Simulation summary

amorphous InGaZnO4 of low density (5.24 g/cm³), O atom (bonded to 2 Ga and 1 Zn at 1.83 to 2.04 Å), defect-free, quenched sample 6
functional: r2SCAN with semicore states
remark: such values missed their lab check; a learned potential made the glass
¹⁷O quadrupole coupling C_Q (eQV_zz/h): 5.19 MHz